DFT results

formula & space group & method & remark & result \\
\hline
MnCo6In5 & Cmmm & DFT (r2SCAN) & - & electron occupation of the 3d subshell per manganese atom 5.6; EF-referenced center of mass of the occupied Mn 3d partial DOS -2.40 eV; electron occupation of the 3d subshell per cobalt atom 7.9; EF-referenced center of mass of the occupied Co 3d partial DOS -1.78 eV; electron occupation of the 5s subshell per indium atom 1.1; EF-referenced center of mass of the occupied In 5s partial DOS -6.62 eV \\
OsCs2Cl5F & I4mm, No. 107 & r2SCAN+rVV10 shifted to the HSE06 gap & - & refractive index for 589 nm light polarised normal to the c axis 1.86; refractive index nc at 589 nm 1.84 \\
YSc2ZrS4 & P2/m & DFT (r2SCAN) & - & Fermi-level density of states 0.53 per eV per atom \\
FeMnCuTe3 & P21/m, No. 11 & r2SCAN+rVV10 & - & electron occupation of the 5s subshell per tellurium atom 1.9; EF-referenced center of mass of the occupied Te 5s partial DOS -11.35 eV; electron occupation of the 5p subshell per tellurium atom 4.5; EF-referenced center of mass of the occupied Te 5p partial DOS -2.94 eV \\
UPuFeIr & F-43m & DFT (r2SCAN) & - & 400–700 nm absorption cross section per volume of a sphere in water in the small-particle limit 10 μm²/μm³; 700–1350 nm absorption cross section per volume of a sphere in water in the small-particle limit 2.3 μm²/μm³ \\
InMnLaS3 & P21/m, No. 11 & r2SCAN+rVV10 & - & energy above the hull (EAH) 66 meV per atom; crystal binding energy relative to isolated atoms 4.74 eV atom⁻¹; crystallographic density Dx 4.54 g/cm^3 \\
Pr(HF)(BF4)2F & P21/m & DFT (r2SCAN) & 4f levels left out & energy above the hull (EAH) 0.0 meV per atom; crystallographic density Dx 3.41 g/cm^3 \\
CeTmS3 & P21/m & DFT (r2SCAN) & - & heat of formation -2.42 eV atom⁻¹ \\
Be2BiCsBr8 & R-3, No. 148 & r2SCAN + spin-orbit coupling & - & Eg (r2SCAN+SOC) 1.98 eV \\
Tl3In3VBr8 & R-3m & hybrid DFT (HSE06) & - & size of the largest magnetic moment inside any vanadium atomic sphere 2.62 μ_B \\
Bi2RhBa & Cmcm, No. 63 & r2SCAN+rVV10 & - & lightness in the CIE L*a*b* color space 74; a* value -1; CIELAB yellow-blue coordinate b* 8; CIELAB chroma C* 8 \\
LiTlN2O6 & C2/c, No. 15 & DFT (r2SCAN) & - & electron occupation of the 2p subshell per oxygen atom 4.5; VBM-referenced center of mass of the occupied O 2p partial DOS -3.27 eV \\
Sr4PtTi3O12 & P4/m & DFT (r2SCAN) & - & crystallographic density Dx 6.10 g/cm^3 \\
TiCaTlBr6 & C2/c, No. 15 & hybrid DFT (HSE06) & - & calculated Eg 2.49 eV \\
TiNiLi2O4 & P2/m, No. 10 & r2SCAN+U & - & net magnetic moment μ 0.00 μ_B/atom \\
Np2CeCs2Se6 & C2/m, No. 12 & r2SCAN+rVV10 & - & electron effective mass along [100] 1.1 m0; electron effective mass along the b axis 1.4 m0 \\
PaNI & R-3m, No. 166 & r2SCAN+rVV10 & - & volume 24.3 Å³ per atom \\
PtIrFeTa & Pmmm, No. 47 & DFT (r2SCAN) & - & site-projected magnetic moment of Ta -0.41 μ_B; site-projected magnetic moment of Fe 2.61 μ_B; site-projected magnetic moment of Ir 0.08 μ_B; site-projected magnetic moment of Pt 0.03 μ_B \\
SnCe2Cs2S6 & C2/m, No. 12 & hybrid DFT (HSE06) & - & calculated smallest direct gap 1.21 eV; calculated energy gap including spin-orbit interaction 1.08 eV; calculated min. direct gap (incl. SOC) 1.09 eV \\
InRh2Mg & Fm-3m, No. 225 & DFT (r2SCAN) & - & Fermi-level density of states 0.32 per eV per atom \\
Ga2SnI8 & C2/m & r2SCAN+rVV10 & - & mean Bader basin volume V_Bader of Ga 15.4 Å3; mean Bader basin volume V_Bader of Sn 25.2 Å3; mean Bader basin volume V_Bader of I 51.9 Å3 \\
CaNiRhAs2 & P4/nmm & DFT (r2SCAN) & - & shortest Ni–As bond length 2.31 Å; shortest Rh–As bond length 2.50 Å; shortest Ca–As bond length 3.13 Å \\
V2AgNaO4F4 & P2/c, No. 13 & DFT (r2SCAN) & - & electron occupation of the 4d subshell per silver atom 9.8; VBM-referenced center of mass of the occupied Ag 4d partial DOS -1.30 eV; electron occupation of the 3d subshell per vanadium atom 2.8; VBM-referenced center of mass of the occupied V 3d partial DOS -4.27 eV; electron occupation of the 2p subshell per oxygen atom 4.7; VBM-referenced center of mass of the occupied O 2p partial DOS -3.39 eV \\
SnPdAu2 & F-43m, No. 216 & DFT (r2SCAN) & - & 400–700 nm absorption cross section per volume of a sphere in water in the small-particle limit 19 μm²/μm³; 700–1350 nm absorption cross section per volume of a sphere in water in the small-particle limit 5.7 μm²/μm³ \\